First-principles data

PdTl in P6_3/mmc | DFT-r2SCAN | calculated energy band gap: 0.00 eV
Zr2SnSe6 in P-31m | optB88-vdW | crystallographic density D_x: 5.42 g/cm³ | density of states at the Fermi energy: 0.18 per eV per atom
Cu3PS4 in Pmn2_1 | DFT-HSE06 | magnetic moment per atom: 0.00 μB per atom
SrMgScF7 in Cmc21 | r²SCAN+rVV10 | shear modulus G: 37 GPa | modulus of elasticity: 94 GPa